First-principles data

In the lab, Cu2Sb (P4/nmm) shows a superconducting temperature of 0.085 K.
Task: estimate the anisotropic Eliashberg theory in PBEsol result for cuprostibite (Cu2Sb).
Answer: superconducting temperature by anisotropic Eliashberg theory 0.0 K

Q: What does anisotropic Eliashberg theory in PBEsol give for Ir2P (No. 225)?
A: The superconducting temperature by anisotropic Eliashberg theory is 0.0 K.